DFT results

Calculations on the band of the O-H stretch of OH bonded to two Al (the lower in wavenumber of 2 such; one mode per cell) at the reacting site before the step O-H* + SiPh(OMe)3 → O-SiPh(OMe)2* + MeOH on OH-terminated α-Al2O3(0001) with 15.3 bridging OH nm⁻² (lateral cell size 1.4 nm²) with r2SCAN+rVV10 yield a ⟨d⟩ of the stretching bonds of 0.961 Å and an axial component of the bond's Cartesian interatomic force constant of 49.2 eV/Å².

Calculations on the band of the Rh-C stretch of CH3 bonded to Al and Rh (one mode per cell) at the reacting site after the step AlMe3 → AlMe2* + Me* on clean Rh(111) surface (lateral cell size 1.0 nm²) with GGA-PBEsol (remark: the product may have lower forms) yield a ⟨d⟩ of the stretching bonds of 2.145 Å.

With rev-vdW-DF2, we obtain for the band of the antisymmetric Si-N stretch of NH bonded to two Si (mixed with the Si-O stretch of OH bonded to Si; bend of OH bonded to Si; 11 modes per cell) on β-Si3N4(0001) surface terminated with 6.0 OH and 6.0 NH per nm² (lateral cell size 1.5 nm²) a ⟨d⟩ of the stretching bonds of 1.727 Å.

With rev-vdW-DF2, we obtain for the band of the Si-O stretch of OH bonded to Si (mixed with the motion of the slab's own bonds; the higher in wavenumber of 2 such; one mode per cell) at the reacting site before the step O-HfI3* + H2O → O-HfI2(OH)* + HI (earlier: HfI4 binds at O-H and loses I as HI) on SiO2(101) (α-cristobalite, 4.9 single silanols/nm²) (lateral cell size 1.6 nm²) a ⟨d⟩ of the stretching bonds of 1.625 Å.